Calculated properties

C₆H₁₄N₂Te₁₀ [P-1, No. 2], -0.8% [100] uniaxial strain
functional: HSE06+D3(BJ)
computed band-gap energy: 1.25 eV

Pt₃TeSe₅ [R3, No. 146]
functional: r2SCAN+D3(BJ)
computed band-gap energy: 0.00 eV